DFT results

ZnBrCl [Pna21]
functional: r²SCAN
clamped-ion permittivity ε_∞ computed with the r2SCAN functional: 3.06

γ-CuI [F-43m]
functional: r²SCAN
clamped-ion permittivity ε_∞ computed with the r2SCAN functional: 5.60
measured: electronic permittivity = 5.5 (optical dielectric constant)

CaMgBr4 [R-3m]
functional: r²SCAN
clamped-ion permittivity ε_∞ computed with the r2SCAN functional: 3.14

Rb2SeCl4 [P4/mmm]
functional: r²SCAN
clamped-ion permittivity ε_∞ computed with the r2SCAN functional: 2.84